According to r2SCAN on r2SCAN+rVV10 geometries, the reaction Si-O + H2O → Si-OH + H-O of one molecule with one Si-O bond in SiO2 (amorphous) (minimum from a search over such bonds) (remark: barely checked against measurements; a learned potential made the glass; probably about 0.2 eV too low, to judge by coupled cluster on molecules; the attacked bond doesn't fully break) has a saddle-point energy (isolated molecule + pristine glass taken as zero) of 0.55 eV. At the r2SCAN+rVV10 level, the etch step *Al + *OH + HF(g) + HF(g) → *Al-F + HF(g) + H2O(g) (HF turning OH into H2O, with a second HF as the proton's relay) on a-Al2O3 surface, OH coverage 7.2 nm⁻² (1.11 nm^2 surface supercell) (remark: not checked against measurements; one patch of a glass that a learned potential made; the surface is metastable, as it has a lower form) shows a transition-state energy relative to the separated reactants of -1.30 eV, an E_a,rev (from the adsorbed products) of 0.49 eV and a maximum energy climb along the path through desorption, from any state to a later one of 1.13 eV. According to ωB97M-V//r2SCAN+rVV10, the reaction N-H* + Ru(dmpd)2 → N-Ru(dmpd)* + Hdmpd (Ru(dmpd)2 = bis(2,4-dimethylpentadienyl)ruthenium) at a full inhibitor layer of acetic acid (bound by AcOH + NH2* → C2H3O2* + NH3; 4.3 per nm²), less one molecule per cell, on amorphous Si3N4 with 4.3 NH2 and 4.3 NH per nm² (1.16 nm² cell) (remark: not checked against measurements; a spectator ligand has slipped on or left its metal; its edge-sharing tetrahedra may be unusually reactive; one patch of a glass that a learned potential made; the slab has a lower form) has a transition-state energy relative to the separated reactants of 2.30 eV, an activation barrier relative to the adsorbed state of 3.37 eV, a ΔE‡ shift of the TS level by the inhibitor (inhibited − uninhibited, best site on each) of 1.73 eV and a reaction energy from the separated reactants to the adsorbed products of 1.18 eV. At the rev-vdW-DF2//r2SCAN+rVV10 level, the reaction [C2H3O2]* + MoCp2H2 → H* + [C2H3O2]MoH(C5H5)2* (MoCp2H2 = bis(cyclopentadienyl)dihydridomolybdenum) at a full inhibitor layer of acetic acid (bound by AcOH → C2H3O2* + ½ H2; 7.4 per nm²), less one molecule per cell, on bare W(110) slab (simulation cell cross-section 1.48 nm²) (remark: not checked against measurements; from a constrained structure, not a true saddle) shows a transition-state energy relative to the separated reactants of 7.57 eV and an activation barrier relative to the adsorbed state of 7.95 eV.